compound & symmetry & method & result \\
\hline
Tl2HfSi3O9 & P6_3/m, hexagonal & DFT-r2SCAN & electrons per atom (filled shells, Si 3p) 0.9; band centre from the valence band top (filled shells, Si 3p) -4.65 eV; electrons per atom (filled shells, O 2p) 5.1; band centre from the valence band top (filled shells, O 2p) -2.75 eV \\
TiMoC2 & R3m, rhombohedral & DFT-r2SCAN & resistivity times mean free path along worst axis 245 ×10⁻¹⁶ Ω m² \\